First-principles data

We ran RPBE//r2SCAN+rVV10 on the ligand transfer O* + Hhfac → O-H* + hfac*, which hands hfac to a top Si atom (originally bonded to 4 O) on a-SiO2 carrying 1.4 free OH nm⁻² (cell area 1.45 nm²) (remark: not checked against measurements; a higher saddle may lie on the way; one patch of a glass that a learned potential made; the barrier may be largely the molecule's release from another site; the site is in a strained three-membered ring; the surface is metastable, as it has a lower form) and found that its activation barrier (from the adsorbed state) is 1.01 eV, its transition-state energy (relative to the separated reactants) is 1.12 eV and its overall barrier (largest rise from any state to a later one) is 1.12 eV.